DFT results

Formula, Space group, Case, Method, Remark, Formation energy per atom [eV per atom]
Os2B3, P63/mmc, -, DFT (LDA), -, -0.26
Sn2BiScBa2O9, Cmmm, -, MS2, doubtful: it includes the strain energy of another functional's geometry, -2.41
Zr2Ti2O, P4/mmm, -, DFT-HSE06, doubtful: it includes the strain energy of another functional's geometry, -1.13
D022-Al3Mg, -, -, RPA@r2SCAN, -, -0.01
BiNaRb2, P63/mmc, -, PET-MAD-S 1.6 (machine-learned potential), -, -0.52
NiBe2BaB2O6F2, P-3, -, DFT-PBEsol, -, -2.64
Ga4N2PAs, P3m1, P3m1 order with 10% unlike pairs, DFT-r2SCAN, -, -0.26
CdMgSn2Pb2S6, C2, -, DFT-r2SCAN, -, -0.72
GeSi6C, Amm2, -, PET-MAD-S 1.6 (machine-learned potential), -, 0.22
NiHfSi3, Cmmm, -, DFT (LDA), -, -0.63
ScSrS2, R-3m, -, DFT-r2SCAN, -, -2.24
AlAu2BSe4, I-4, -, r2SCAN-L, -, -0.23
Hg3BeTeSe3, Cm, -, DFT-r2SCAN, doubtful: it includes the strain energy of another functional's geometry, -0.29
InPd6Y2, P-3m1, -, DFT-r2SCAN, -, -0.77
YPb2SbO6, Fm-3m, -, DFT-r2SCAN, -, -2.08
RuCuAl4, C2/m, -, r2SCAN+rVV10, -, -0.39
Al4Zn3LiCa2, P-4m2, -, DFT-r2SCAN, -, -0.25
VSnTiS6, P-31c, -, r2SCAN+rVV10, -, -1.00
Sn4AuPt3Sr2, P-4m2, -, DFT-r2SCAN, -, -0.80
Mo2WSiN2, P4mm, -, RPA@r2SCAN, -, -0.05
Pt2RhIr3, P3m1, -, DFT (LDA), doubtful: it includes the strain energy of another functional's geometry, 0.08
ReTa2Te3S3, Cm, -, DFT (LDA), doubtful: it includes the strain energy of another functional's geometry, -0.62
Hg4SSe2Te, P-4m2, -, DFT (LDA), doubtful: it includes the strain energy of another functional's geometry, -0.20
C6H10BrNPbS2, P-1, -, rVV10, -, -0.25